Simulation summary

At the r2SCAN molecular dynamics level, one impact of a neutral 50 eV Ar atom on bare Si(100), with buckled dimers (p(2×2)) (incident at 55° from the normal, on a line that passes 0.80 Å from Si at the top and 1.31 Å from Si 1.4 Å below the top, slab at 0 K, depths below the host's highest atom, negative above it) (remark: one trajectory, not a mean) shows a depth of the projectile (at 23.5 fs) of -0.96 Å, a depth of the projectile (at 30.1 fs) of -0.89 Å, a depth of the projectile (at 49 fs) of -0.96 Å, a depth of the projectile (at 68.2 fs) of -1.43 Å, a depth of the projectile (at 93.7 fs) of -2.39 Å and a depth of the projectile (at 112.8 fs) of -3.30 Å.
According to r2SCAN molecular dynamics, one impact of a neutral 14.3 eV Xe atom on clean Pt(111) surface (polar angle of incidence 45°, impact parameters of 1.61 Å and 1.20 Å with respect to two first-layer Pt atoms, surface temperature 0 K, depth counted downward from the top host atom) (remark: one trajectory, not a mean) has a depth of the projectile (at 90.1 fs) of -1.66 Å, a depth of the projectile (at 104.3 fs) of -1.54 Å, a depth of the projectile (at 128.4 fs) of -1.71 Å, a depth of the projectile (at 186 fs) of -2.78 Å, a depth of the projectile (at 242.2 fs) of -3.95 Å and a depth of the projectile (at 279.9 fs) of -4.73 Å.